DFT results

At the r2SCAN+rVV10 with HSE06 band edges level, Ge on Cd's site in zinc-blende CdTe (space group F-43m) (remark: such peaks were too low in GaN) shows an emission peak if radiative (electron capture at charge +1) of 0.58 eV.
At the rev-vdW-DF2 level, N adsorbed on the Mo(110) surface with 2.3 preadsorbed EtCp ligands per nm² (1.75 nm² surface supercell) (remark: this method missed its lab check on clean surfaces; the clean surface's cell may differ in width) shows a change in adsorption energy from the clean surface (positive if weaker) of 0.03 eV.
According to RPBE//r2SCAN+rVV10, the removal of one surface atom as GaF3(g) on HF-adsorbed hydroxylated β-Ga2O3(010) (2.9 HF/nm² on a surface with 5.8 terminal and 5.8 bridging OH/nm²) (surface unit cell of 1.37 nm²) (remark: not checked against measurements; an upper bound; the starting surface has a lower form) has a removal energy (at the easiest site found, with any ligands taken from the surface) of 3.10 eV.
At the RPBE//rev-vdW-DF2 level, the reaction Al(N(CH3)2)* → Al* + N(CH3)2* on Al/Cu-terminated η2-CuAl(001) (axes b < c < a) (remark: this method puts whole depositions too far uphill) shows a reaction energy (each species adsorbed separately) of 0.16 eV.